Formula	Symmetry	Functional	Result
D03 Fe$_3$Ni	-	DFT-r2SCAN	largest atomic moment 3.05 μB; magnetisation 2.36 T; size of the spin polarisation at Fermi level 60 %; lead of parallel spins over the best other order 200 meV per magnetic atom
hexagonal Ba$_5$V$_3$O$_{13}$	No. 176	DFT-r2SCAN	largest atomic moment 0.91 μB; magnetisation 0.00 T; lead of parallel spins over the best other order -3 meV per magnetic atom